Task: estimate the RPBE//rev-vdW-DF2 result for C2H6(ads) on Al-terminated CuAl2(001), θ phase (remark: the same calculation in rev-vdW-DF2 missed its lab check).
Answer: adsorption energy, with more negative values meaning stronger binding 0.08 eV and ΔEf [CH4(g)/H2(g) reference] 0.91 eV

Task: estimate the r²SCAN result for an O atom (bonded to 3 In; 2.62 Å from the defect) at interstitial H (charge -1; as H on metal; nearest metals In at 1.9 Å, In at 1.9 Å, Zn at 3.0 Å, Ga at 3.3 Å and In at 3.4 Å) in amorphous 2:2:1 indium-gallium-zinc oxide (remark: such values missed their lab check; a learned potential made the glass; usually not the lowest form at this charge).
Answer: ¹⁷O quadrupole coupling C_Q (eQV_zz/h) 4.85 MHz and electric field gradient asymmetry parameter 0.35

Q: What does PBE0-D3(BJ)/SMD//B3LYP-D4 give for the reaction of F⁻ with the Si(SiH3)3–Cl cluster model of halogen-etched Si that breaks the Si–Cl bond in water (with 6 extra explicit water molecules and 1 M etchant, via an associative route) (remark: this method missed its lab check; rough, as its top isn't a saddle)?
A: The largest free energy barrier at 25 °C measured from the reactants or any preceding minimum is 50.8 kJ mol⁻¹ and the log10 of the per-bond transition state theory rate in s⁻¹ at 25 °C in 1 M etchant is 3.9.

Q: What does rev-vdW-DF2 give for inward migration of atomic oxygen at the (111) surface of copper (O coverage 2.0 × 10¹⁴ cm⁻², on-surface → subsurface (to 2.15 Å depth), lowest-energy site for each)?
A: The overall activation energy (no ZPE) is 1.47 eV, the barrier zero-point correction ΔZPE is 0 eV and the frequency factor at 300 °C is 5.1e+12 s⁻¹.

Q: What does LAK on r2SCAN geometries give for an O atom (bonded to 3 In and 1 Zn; 3.01 Å from the defect) at an O vacancy (charge 0; the missing O was bonded to 3 In and 1 Zn; nearest metals Zn at 1.9 Å, In at 2.1 Å, In at 2.2 Å, In at 2.7 Å and Zn at 3.3 Å) in amorphous In-Zn oxide (In:Zn = 1:1) (remark: such values missed their lab check; a learned potential made the glass; the structure isn't a minimum in HSE06; it may ionize in a larger cell)?
A: The ¹⁷O quadrupole coupling C_Q (eQV_zz/h) is -1.99 MHz.

Task: estimate the ωB97M-V//ωB97X-D3(BJ) result for the gas-phase dissociative electron attachment e⁻ + GaMe(vinyl) → Ga(vinyl) + CH3⁻ (remark: not checked against measurements).
Answer: thermochemical threshold at 0 K 1.30 eV

Task: estimate the r2SCAN with HSE06 band edges result for a substitutional Nb impurity at the Si site (NbSi) in disilicon dinitride oxide [Cmc2_1, No. 36] (remark: this method missed its lab check on levels).
Answer: ZPL position for hole capture by a center of charge 0 3.31 eV, relaxation energy for hole capture in charge state 0 1.00 eV, ⟨ħω⟩ (h⁺ capture, initial q = 0) 98 meV, lower bound to the Huang-Rhys S factor for hole capture at a centre in charge state 0 10.2, classical barrier for nonradiative hole capture in charge state 0 1.33 eV and PL band width W(300 K) for hole capture by the 0 state 0.75 eV

Task: estimate the HSE result for a substitutional O impurity at the F site (OF) in fluorite calcium fluoride (remark: not checked against measurements).
Answer: ZPL (e⁻ capture at q = 0) 5.26 eV, Franck–Condon shift for electron capture at charge 0 1.93 eV, mean phonon energy ħω for electron capture at q = 0 41 meV, Huang–Rhys factor S (lower bound, electron capture, q = 0) 46.5, classical electron capture barrier ΔEb (initial charge 0) 1.44 eV and PL peak position for radiative electron capture by the 0 charge state 3.33 eV

Task: estimate the r2SCAN+rVV10 result for the band of the antisymmetric C-H stretch of CH3 bonded to N (the higher in wavenumber of 2 such; 3 modes per cell) at the reacting site after the step O-H* + HfCp(NMe2)3 → O-Hf(C5H5)(NMe2)2* + HNMe2 on α-cristobalite SiO2(101) slab bearing 4.9 single silanols (≡Si-OH) per square nanometer of surface (supercell cross-section 1.6 nm²) (remark: such values missed their lab check in r2SCAN+rVV10; the product may have lower forms).
Answer: ν̃_harm of the band's lowest-wavenumber component 3086 1/cm, harmonic vibrational frequency of the band's highest mode 3109 1/cm, harmonic vibrational frequency for an electric field normal to the surface 3108 1/cm and ν̃_harm for in-plane polarised light 3097 1/cm

Task: estimate the r2SCAN+rVV10 result for the reaction Cl* + H* → HCl(g) (recombinative desorption) at neighbouring atoms of two dimers in one row (Si-Cl and Si-H) on otherwise hydrogen-terminated silicon (001)-(2×1) with one arsenic atom in the nearest equivalent top site not bonded to the reaction site (H-free As, 2.36 nm² cell) (remark: not checked against measurements).
Answer: reaction energy to the separated products 3.15 eV, reaction energy ΔE before by-product desorption, products adsorbed 2.93 eV and product desorption energy 0.21 eV

Q: What does PBEsol + Landauer transport give for the Σ13 (001) twist grain boundary in fcc Rh (remark: the same calculation in r2SCAN missed its lab check)?
A: The Sharvin-corrected specific resistance is 0.410 fΩ m², the mean electron reflection probability is 49.2 % and the Landauer conductance per unit cross-sectional area is 1.200 ×10¹⁵ S/m².

Q: What does optB88-vdW//rev-vdW-DF2 give for the reaction SiF2* → SiF* + F* on Ni/Si-terminated NiSi(010) (axes b < a < c) (remark: not checked against measurements)?
A: The reaction energy with each species adsorbed separately is -0.34 eV.

Q: What does ωB97M-V/SMD//B3LYP-D4 give for the hydrolysis of the Si-H bond of Si(GeH3)2(SiH3)-H (SiGe cluster model) in water (microsolvated by 3 additional waters, in pure water, associative channel) (remark: this method missed its lab check; the change with temperature is unreliable)?
A: The largest free energy barrier at 80 °C measured from the reactants or any preceding minimum is 151.5 kJ mol⁻¹, the decadic logarithm of the Eyring–Polanyi rate per bond in s⁻¹ at 80 °C in neat water is -9.5, the largest free energy barrier at 160 °C measured from the reactants or any preceding minimum is 165.4 kJ mol⁻¹ and the decadic logarithm of the Eyring–Polanyi rate per bond in s⁻¹ at 160 °C in neat water is -7.0.

Task: estimate the G₀W₀@r2SCAN + r2SCAN relaxation energies result for Ru on Ti's site in rutile TiO2 [P42/mnm] (remark: less sure for a partly filled d or f shell; the host's gap is unsure; not converged with the cell's size; not checked against measurements).
Answer: ε(-1/-2) − Ev 2.36 eV

Task: estimate the r2SCAN+rVV10 result for the band of the Si-H stretch of SiH bonded to three Si (2 modes per cell) at the reacting site before the step Si-H* + HfCp(NMe2)3 → Si-Hf(C5H5)(NMe2)2* + HNMe2 on Si(100)-(2×1):H with one H bonded to each Si of every dimer (supercell cross-section 1.2 nm²) (remark: not checked against measurements; this method's intensities are noisy on Si and Ge, and weak ones by twofold or more).
Answer: absolute IR intensity A per cell (E-field perpendicular to the surface) 34 km/mol

Q: What does HSE give for an In atom (bonded to 5 O at 2.06 to 2.16 Å; 2.6 Å from the defect's centre; 3.2 Å into the amorphous In3GaZn2O8 from the interface) at N on O's site with added H (charge +2; 1.6 Å into the amorphous In3GaZn2O8 from the interface) in a stack of a-HfO2/a-In3GaZn2O8 stack (remark: one small model of the interface; includes a wider rearrangement of the stack; a lower structure may be missing)?
A: The ground-state In partial charge from intrinsic atomic orbitals is 1.21 e.